Q: What does r²SCAN give for triclinic Mg<sub>9</sub>Ir<sub>2</sub>Te<sub>59</sub>O<sub>130</sub> (#1)?
A: The net magnetic moment μ is 0.00 μ_B/atom.

Q: What does r²SCAN give for rhombohedral La<sub>6</sub>VO<sub>12</sub> (#148) (remark: with most of the surface rearranged)?
A: The average surface energy of the equilibrium crystal shape is 0.49 J m-2, the Wulff area ratio A<sub>hkl</sub>/A<sub>total</sub> for the dominant form is 71 %, the flatness of the equilibrium crystal shape is 1, the elongation of the crystal's equilibrium form is 1.2, the degree of sphericity of the equilibrium crystal habit is 0.88 and the energy of formation of a 5 nm nanocrystal is -3.282 eV per atom.

Task: estimate the HSE06 result for Pb2TeF2 (I4/mmm).
Answer: theoretical direct gap E<sub>g</sub>^dir 1.50 eV

Task: estimate the r2SCAN+rVV10 result for orthorhombic CsSi<sub>13</sub>P<sub>3</sub> (#59).
Answer: net magnetic moment μ 0.00 μ_B/atom

Q: What does optB88-vdW give for orthorhombic TaNi<sub>2</sub>Te<sub>2</sub> (#62)?
A: The net magnetic moment μ is 0.00 μ_B/atom.

Task: estimate the r²SCAN result for cubic W<sub>3</sub>Ni<sub>2</sub>CP(1 1 1) surface (#227) (spin polarisation off).
Answer: E<sub>surf</sub> 2.47 J m-2

Q: What does r²SCAN give for orthorhombic La<sub>2</sub>Tl<sub>5</sub>Sn<sub>3</sub> (#65)?
A: The modulus of elasticity in shear is 12 GPa and the Young's modulus is 34 GPa.

Q: What does r²SCAN give for tetragonal Rh<sub>2</sub>TiSn(2 1 3) surface (#139)?
A: The E<sub>surf</sub> is 1.69 J m-2.